MoLuO4Cl(010) surface (P-1, no. 2), 11.9 Å thick; r2SCAN meta-GGA; electron affinity 5.2 eV
Rh3Cr(0001) surface (P63/mmc, no. 194), 6.3 Å thick; DFT (PBEsol); surface formation energy 2.7 J m-2
ZrAu (P4/mmm), Pt substituting for Au, 1 in 16; r2SCAN meta-GGA; substitutional energy -0.9 eV
IrTi3(010) surface (Immm, no. 71), 6.6 Å thick; HSE06 hybrid DFT; work function Φ 4.6 eV
TaSc2Ba3O9 (P-3m1, no. 164), neutral antisite barium on the scandium sublattice, 30 atoms per supercell; r2SCAN meta-GGA; D(E) averaged from about 0.4 eV below to about 0.4 eV above EF 0.347 states/eV per atom
Ge13C (I-4m2), Sb substituting for Ge (site 4 of 7), 1 in 26; GFN1-xTB (tight binding); D(E) averaged from about 0.4 eV below to about 0.4 eV above EF 0.163 states/eV per atom
In3Rh2La3(10-10) surface (P-62m, no. 189), 6.6 Å thick; vdW-DF-cx; work function Φ 2.7 eV
CoPt2 (I4/mmm), (100) surface, 4.0 Å film; vdW-DF-cx; D(E) averaged from about 0.2 eV below to about 0.2 eV above EF 1.448 states/eV per atom; spin polarisation in the vicinity of the Fermi level -57.11 %; highest spin magnetic moment among all atomic sites 2.096 μ_B
Mg3BN3 (P4/mmm, no. 123), neutral magnesium-site vacancy (4-fold site), 56 atoms per supercell; r2SCAN meta-GGA; avg. 1NN radial relaxation around the defect (+ outward, − inward) 0.090 angstrom; largest atomic shift in the host crystal 0.130 angstrom
TaNbWSi6 (Fmm2), neutral Si vacancy (next to 3 Nb, 5 Si, 1 Ta and 1 W), 27-atom cell, from the pure elements; r2SCAN meta-GGA; formation enthalpy 3.0 eV
Ir2BaAs2(100) surface (I4/mmm, no. 139), 8.1 Å thick; r2SCAN meta-GGA; surface formation energy 0.8 J m-2
Ru3Al2Si (P2/m); r2SCAN meta-GGA; volume per atom 13 Å3/atom
Mg8N4H3F (R-3m, no. 166); r2SCAN meta-GGA; volume per atom 11 Å3/atom
Pd6PtCr (P4/mmm, no. 123), neutral palladium-site vacancy (site 2 of 2), 32 atoms per supercell; r²SCAN+rVV10; D(E) averaged from about 0.4 eV below to about 0.4 eV above EF 1.203 states/eV per atom; spin polarisation in the vicinity of the Fermi level 38.79 %; highest spin magnetic moment among all atomic sites 3.472 μ_B
Fe5MnGe3 (P-31m, no. 162), substitutional molybdenum impurity at the manganese site (8-fold site), 1 in every 4 substituted; r2SCAN meta-GGA; D(E) averaged from about 0.4 eV below to about 0.4 eV above EF 0.650 states/eV per atom; spin polarisation in the vicinity of the Fermi level -44.82 %; net spin magnetisation per cell 55.79 μ_B; highest spin magnetic moment among all atomic sites 3.313 μ_B
Mg2Pt5As2 (P4/mmm); HSE06 hybrid DFT; theoretical bandgap energy 0.0 eV